Computed values

r2SCAN+U run on monoclinic Gd2CuTiO6 (P21/m, No. 11) finished: ρ_calc = 7.42 g/cm^3, energy above the lowest-energy combination of other phases = 26 meV/atom
r2SCAN+rVV10 run on AlAs7 (P213), (110) surface (remark: perhaps lowered by a distortion) finished: surface energy σ = 0.28 J/m2